Calculated properties

Compound	Case	Theory	Nearest-neighbor distance from the molecule's S to surface Mo [Å]	Bader net charge of the adsorbate [e]
bare Mo(110) surface	diethyl sulfide adsorbed, simulation cell cross-section 1.12 nm²	r²SCAN+rVV10	2.43	-0.20